Computed values

Q: What does PBE give for IrPt3Ge2Si2 [Pm]?
A: The density of electronic states g(E) within roughly 0.2 eV on either side of the Fermi level is 0.282 states/eV per atom.

Task: estimate the TPSS result for SbBN2 [P-6m2].
Answer: density of electronic states g(E) within roughly 0.2 eV on either side of the Fermi level 0.455 states/eV per atom and average Fermi velocity 4.662 10⁵ m/s

Q: What does r2SCAN give for VMoO5 [I4mm]?
A: The density of electronic states g(E) within roughly 0.2 eV on either side of the Fermi level is 0.290 states/eV per atom.

Task: estimate the LDA result for VSnSe2S2 [P3m1] (-1.5% uniaxial strain along [1-100]).
Answer: density of electronic states g(E) within roughly 0.2 eV on either side of the Fermi level 0.389 states/eV per atom, spin polarization near the Fermi level 70.64 % and highest spin magnetic moment among all atomic sites 1.226 μ_B